{"formula": "CaBi₆O₄(PO₄)₄", "sg": "No. 2", "xc": "r2SCAN", "electron effective mass [m_e]": 1.70}
{"formula": "La2TeO6", "sg": "P321", "xc": "r2SCAN", "Bader volume averaged over La sites [Å^3]": 19.3, "Bader volume averaged over Te sites [Å^3]": 8.6, "Bader volume averaged over O sites [Å^3]": 15.4}
{"formula": "Mo₅Ge₃C", "sg": "No. 193", "xc": "r2SCAN", "principal EFG component V_zz at the Ge site [×10²¹ V/m²]": 11.2, "quadrupole asymmetry parameter for germanium": 0.74, "absolute value of eQV_zz/h at the germanium nucleus [MHz]": 53.1, "highest ν_NQR(Ge) [MHz]": 8.44, "principal EFG component V_zz at the C site [×10²¹ V/m²]": -0.12, "quadrupole asymmetry parameter for carbon": 0.00}
{"formula": "WPdPt₆", "sg": "No. 123", "xc": "r2SCAN", "(ρλ)_max (worst transport axis) [×10⁻¹⁶ Ω m²]": 22.8}
{"formula": "V₃GaCN", "sg": "No. 164", "xc": "r2SCAN", "principal EFG component V_zz at the Ga site [×10²¹ V/m²]": -13.6, "quadrupole asymmetry parameter for gallium": 0.06, "absolute value of eQV_zz/h at the gallium nucleus [MHz]": 56.3, "highest ν_NQR(Ga) [MHz]": 28.1, "principal EFG component V_zz at the C site [×10²¹ V/m²]": 0.26, "quadrupole asymmetry parameter for carbon": 0.30}
{"formula": "Ca3Mg2Al9", "sg": "Immm", "xc": "r2SCAN", "imaginary dielectric function ε_2 (interband only) at 0.5 eV": 59, "imaginary dielectric function ε_2 (interband only) at 0.75 eV": 41, "imaginary dielectric function ε_2 (interband only) at 1 eV": 27, "imaginary dielectric function ε_2 (interband only) at 1.25 eV": 29, "imaginary dielectric function ε_2 (interband only) at 1.5 eV": 31, "imaginary dielectric function ε_2 (interband only) at 2 eV": 32}
{"formula": "Cs3KAu6S5", "sg": "P31m", "xc": "r2SCAN+rVV10", "electron effective mass [m_e]": 0.81}
{"formula": "Zr₃Cu₄Sn₆", "sg": "No. 139", "xc": "r2SCAN", "first-neighbor distance r(Cu–Sn) [Å]": 2.53, "Sn–Sn nearest-neighbor distance [Å]": 2.75, "first-neighbor distance r(Zr–Sn) [Å]": 2.99}
{"formula": "SrZn₂Si₂", "sg": "No. 139", "xc": "r2SCAN", "bare Drude plasma energy [eV]": 4.11, "unscreened plasma energy (minimum over polarisation directions) [eV]": 3.33, "first (lowest) plasmon energy [eV]": 13.82, "total solar absorptance of an opaque surface [%]": 50, "luminous transmittance T_lum for a 10 nm thin film [%]": 20, "hyperbolic spectral bandwidth Δ(ħω) [eV]": 0.00}
{"formula": "Rb₂Ga₄O₇", "sg": "No. 162", "xc": "r2SCAN", "electron effective mass [m_e]": 0.30}
{"formula": "Hf12In3Bi", "sg": "P4/mmm", "xc": "r2SCAN", "Bader volume averaged over Hf sites [Å^3]": 19.9, "Bader volume averaged over In sites [Å^3]": 26.1, "Bader volume averaged over Bi sites [Å^3]": 30.1}
{"formula": "Ca₂Pd₄SnSi₃", "sg": "No. 115", "xc": "r2SCAN", "DOS at the Fermi level [per eV per atom]": 0.42}